## aluminum nitride, (Zn_Al + v_N) complex, charge -1, spin 1/2, about Cs symmetry, nucleus: Al with 3 N at 1.90 to 1.94 Å, 3.11 Å from the atom with the most spin, mean of 2 alike
PBEsol on HSE06 geometries results
remark: the isotropic part lacks core polarization
isotropic ²⁷Al hyperfine coupling a: 148 MHz
axial ²⁷Al hyperfine coupling b (A∥ = a + 2b): 13.8 MHz

## alpha-aluminum oxide, (C_Al + F_O) complex, charge +3, spin 1/2, about C1 symmetry, nucleus: Al with 6 O at 1.83 to 2.00 Å, 1.88 Å from the atom with the most spin
HSE results
remark: the isotropic part lacks core polarization
isotropic ²⁷Al hyperfine coupling a: -25.1 MHz
axial ²⁷Al hyperfine coupling b (A∥ = a + 2b): 1.01 MHz